Simulation summary

When LaOs2Zn2C in P4/mmm is calculated with HSE12, the lowest optical phonon frequency at Γ (imaginary shown as negative) is 101.7 cm^-1.
We ran PET-OMat-S (machine-learned potential) on CrHfCN in R3m (remark: not the ground state) and found that its lowest optical phonon frequency at Γ (imaginary shown as negative) is 140.7 cm^-1.